Simulation summary

Crystal	System	Theory	Remark	Thermochemical threshold Eth(0 K) [eV]
gas-phase dissociative electron attachment e⁻ + NbF5(NCMe) → NbF4(NCMe) + F⁻	NCMe: acetonitrile	B2GP-PLYP-D3(BJ)//ωB97X-D3(BJ)	not checked against measurements	1.98